rev-vdW-DF2 gives SiHCl3 at Si-terminated WSi2(112) (tetragonal polymorph) precovered by 9.6 CO per nm² (periodic surface cell of 1.24 square nanometres) (remark: this method missed its lab check on clean surfaces; the surface itself rearranges; the layer rearranges into a lower form than its reference; the layer has a lower arrangement that the search missed; the search may have missed a lower arrangement of the layer; may include a further rebuilding of the surface; the layer is metastable) a binding energy to the surface (negative if bound) of -0.42 eV and a change in adsorption energy relative to the clean surface (positive = weaker binding) of -0.02 eV.